Simulation summary

1. monoclinic Cu3Mn3O8 in C2/m, #12: r2SCAN largest atomic moment 2.72 μB, magnetisation 0.66 T, size of the spin polarisation at Fermi level 100 %, lead of parallel spins over the best other order 13 meV per magnetic atom
2. orthorhombic Ni2B7P11 in Imm2, #44: PBE shear modulus 125 GPa, Young's modulus 295 GPa
3. orthorhombic TiVMo in Pnma, #62: r2SCAN volume 15.3 Å³/atom
4. tetragonal Na2GeVO5 in P4/nmm, #129: HSE06 calculated band gap 3.79 eV
5. tetragonal TlNbOBr4 in P4, #75: r²SCAN with spin-orbit coupling spin splitting at the valence edge in r2SCAN 33 meV, spin splitting at the conduction edge in r2SCAN 1 meV, Rashba coefficient of the conduction edge in r2SCAN 0.09 eV Å, share of the conduction edge's spins on one axis in r2SCAN 50 %, overall share of the conduction edge's spins on one axis in r2SCAN 50 %
6. cubic Ba3Mn2O5 in I2_13, #199: r²SCAN+U calculated band gap 1.21 eV
7. cubic Ti4As3 in I-43d, #220: r2SCAN density 6.15 g/cm³, cohesive energy 4.90 eV/atom, states at Fermi level 0.837 per eV per atom
8. Mn2VF6 in P42/mnm: r²SCAN+U density 3.90 g/cm³
9. tetragonal YFeCoSi2 in P4/nmm, #129: r2SCAN density 5.76 g/cm³, cohesive energy 5.23 eV/atom, states at Fermi level 0.363 per eV per atom
10. orthorhombic CsSrI2Cl in Pnma, #62: r²SCAN+rVV10 shear modulus 7.6 GPa, Young's modulus 20.1 GPa
11. orthorhombic BaSrMn2As4 in Pmn2_1, #31: r2SCAN net magnetic moment 0.00 μB/atom
12. monoclinic MgBe3Si4N8 in P2_1, #4: PBEsol volume 8.9 Å³/atom
13. Zr6Pb2Se in P-62m: r2SCAN shear modulus 48 GPa, Young's modulus 126 GPa
14. tetragonal MnFe2O2F4 in P-42_1m, #113: r²SCAN+U largest atomic moment 4.20 μB, magnetisation 0.00 T, lead of parallel spins over the best other order -149.8 meV per magnetic atom
15. Al2Si2O5F4 in Cm: r2SCAN calculated least direct gap 7.19 eV
16. V5GeB2 in I4/mcm: r2SCAN volume 11.3 Å³/atom